Simulation summary

1. PdAu$_2$ in Immm, (0 5 1) surface: r2SCAN surface energy σ 1.24 J/m2
2. GaB6 in R-3m: r2SCAN ρ 3.48 g/cm3, atomisation energy per atom 5.62 eV atom⁻¹, total density of states (TDOS) at E$_F$ 0.073 per eV per atom